Computed values

| Formula | Space group | Functional | Valence-band density-of-states effective mass [m0] | NV (300 K) [per cm³] | Energy separation to the next valence band of the same spin [eV] |
|---|---|---|---|---|---|
| nickel(II) selenite | C2/m, No. 12 | r²SCAN+U+rVV10 | 9.1 | 6.9e+20 | 0.28 |